First-principles data

Q: What does PBEsol+DMFT give for the (110) surface plane of cubic K3CrH6 (space group Fm-3m, No. 225) (t_film = 5.9 Å)?
A: The largest lasting moment of a d shell in the paramagnet is 3.318 μB and the largest instantaneous moment of a d shell is 3.495 μB.

Task: estimate the HSE06 result for a chlorine dopant on an oxygen site (Cl_O) (next to 1 Ta) in monoclinic Ta2VO6 (space group C2/m, No. 12) (site fraction 1/24).
Answer: lattice constant a 9.997 Å, lattice constant b 3.761 Å, lattice constant c 6.862 Å, mean distance from the doped site to its nearest neighbour 2.438 Å and change in volume per atom 2.446 %

Task: estimate the SevenNet-0 (machine-learned potential) result for a neutral Cu vacancy in BaCuO2 (space group P4/mmm) (32-atom cell, from the pure elements).
Answer: defect formation energy 0.80 eV

Q: What does PBEsol give for a (10-10) film of Cu2Al (about 11 Å thick ({211} on the underlying cubic axes))?
A: The density of states within about 0.2 eV of the Fermi level is 0.337 states/eV per atom.